r²SCAN run on melt-quenched amorphous InGaZnO4 (quench rate 3 K/ps), O atom (neighbours Ga at 1.87 Å (which has 4 O), Zn at 2.13 Å (4 O), In at 2.27 Å (5 O), In at 2.53 Å (4 O); 1.94 Å from the defect) at an O vacancy (charge +1; the missing O was bonded to 2 In and 1 Zn; nearest metals In at 2.0 Å, In at 2.1 Å, Zn at 2.1 Å, Ga at 2.9 Å and Zn at 3.4 Å) (remark: a learned potential made the glass; this form is never the stable one in HSE06) finished: local s spin magnetization inside the PAW sphere = 0.008 electrons, p-orbital spin population in the atom's PAW sphere = 0.031 electrons